When Fe3AlNi2 in P3m1 is calculated with HISS, the magnetization M is 1.76 μB per atom.